First-principles data

Calculations on Mn2FeCo [R3m] with MEAM (force field) yield an elastic tensor component C44 of 39.26 GPa, a Poisson's ratio νH in the Hill approximation of 0.362, a longitudinal wave speed cL in a polycrystal of 5.406 km s⁻¹, an isotropic aggregate VS of 2.517 km s⁻¹ and a θD from the mean sound velocity of 369.8 K. Calculations on Rh substituting for Bi in rhombohedral Bi [R-3m] (1 in 32) with optB88-vdW (remark: doubtful: it includes the strain energy of another functional's geometry) yield a substitution energy E_sub of 1.61 eV. With r2SCAN+rVV10, we obtain for a (10-10) slab of VCo3Ni3 [P6_3/m] (11.4 Å thick) (remark: doubtful) an electron work function of 4.66 eV. Calculations on a (100) slab of Ag3AsS4 [Pmn2_1] (7.7 Å thick) with HSE yield a γ_surf of 0.21 J/m^2. Calculations on PtPd4Ag2Au2 [Immm] with GGA-PBEsol yield a volume of 15.5 Å³/atom. Calculations on NaScAsPO7 [P1] with BEEF-vdW (remark: doubtful: it includes the strain energy of another functional's geometry) yield a NaScAs2O7–NaScP2O7 mixing energy (C2 endmembers as reference) of 2.936 meV/atom. With HSE, we obtain for rock-salt HgS [Fm-3m] a theoretical electronic band gap of 0.00 eV. Experimentally, HgS (trigonal) has a band gap of 2.0 eV (approximate value). With GGA-PBEsol, we obtain for a neutral selenium vacancy defect (Vac_Se) (next to 2 Hf and 1 Sn) in Hf2TaSn2Se10 [C2/m] (periodic cell with 45 atoms) (remark: doubtful: the cells may differ in a second way, such as a distortion that only some of them made, so their differences needn't come from the stated change) an average DOS within approximately ±0.4 eV of the Fermi level of 0.231 states/eV per atom.